DFT results

| Formula | Case | Theory | Equilibrium length of the newly formed C-Ga bond in the optimized product structure [Å] |
|---|---|---|---|
| GaF3(01-12) with a single GaF3 unit added | ligand transfer F* + AlCl(CH3)2 → CH3* + AlFCl(CH3), which hands CH3 to the added Ga atom (originally bonded to 6 F), surface unit cell of 2.01 nm² | r2SCAN+rVV10 | 1.92 |